{"compound": "corundum (Al2O3)", "system": "C_{Al}-Zn_{Al} complex, ground-state configuration in each charge state", "method": "r²SCAN", "remark": "the supercell may bias an open shell's anisotropy; not checked against measurements", "slope of the formation energy with tensile biaxial strain in the (001) plane (charge +1, Fermi level at the valence band top) [meV/%]": 37, "slope of the formation energy with tensile strain under uniaxial stress along [100] (charge +1, Fermi level at the valence band top, minimum over orientations) [meV/%]": 9, "slope of the formation energy with tensile strain under uniaxial stress along [100] (charge +1, Fermi level at the valence band top, maximum over orientations) [meV/%]": 19}